DFT results

- Sr2IrNiO6 (I4/m, No. 87), (100) slab, 5.5 Å thick: LDA work function 4.84 eV
- SrPdP (P-6m2, No. 187), (11-20) slab, 10.2 Å thick: r²SCAN work function 3.51 eV
- CaIrB (C2/m, No. 12), (100) slab, 10.4 Å thick: GGA-PBEsol work function 4.15 eV
- Sr2PdAuIn4 (Amm2, No. 38), (010) slab, 9.1 Å thick: r²SCAN+SOC work function 3.54 eV
- Mg4Rh2Ag3 (P-3m1, No. 164), (10-10) slab, 3.8 Å thick: r²SCAN (remark: doubtful) work function 3.56 eV
- Lu2CAt2 (P-3m1, No. 164), two-dimensional (2D) nanosheet, 3L: rVV10 work function 4.35 eV
- Ir2O2F3, (001) film, about 11 Å thick (on the ordered crystal's own axes): GGA-PBEsol work function 6.26 eV
- MnSnS4 (P2/m), sheet, 1 layer: LDA work function 6.50 eV